In3AlGa2N6 [C2/m] by GGA-PBEsol (remark: doubtful) -> electron band mass 0.27 mₑ
ZrAsBr [P3m1], ultrathin sheet, 1 ML by PW91 -> electron band mass 1.73 mₑ
ZnCdGeSiO6 [R3] by PBE+D3(BJ) -> electron band mass 0.24 mₑ
cubic cesium cadmium bromide by GGA-PBEsol -> electron band mass 0.14 mₑ
CdZnSiS4 [Imma] by GGA-PBE -> electron band mass 0.16 mₑ
NaLiTa2O6 [R3] by GGA-PBE -> electron band mass 0.90 mₑ
Cu2AgTeS3Cl [Cm] by GGA-PBE (remark: doubtful) -> electron band mass 0.42 mₑ
rhombohedral lanthanum aluminate [R-3c] by PW91 -> electron band mass 0.89 mₑ
W3S4Se2 [Cm], ultrathin sheet, 2 ML by rev-vdW-DF2 (remark: doubtful) -> electron band mass 0.66 mₑ
NbSeSBr2 [C2/m], ultrathin sheet, 1 ML by r²SCAN+D3(BJ) -> electron band mass 0.85 mₑ
CdI2-type hafnium disulfide, ultrathin sheet, 2 ML by GLLB-SC -> electron band mass 0.48 mₑ
zinc silicon nitride [R3m] by GGA-PBE -> electron band mass 0.20 mₑ
2H-WSSe [P6_3mc] by LDA (VWN) -> electron band mass 0.46 mₑ
CsKZnS2O6 [R3m] by GGA-PBEsol -> electron band mass 0.53 mₑ
InGaS2 [Pmn2_1] by GGA-PBEsol -> electron band mass 0.27 mₑ
BaScAlB2O7 [R3] by optB88-vdW -> electron band mass 0.58 mₑ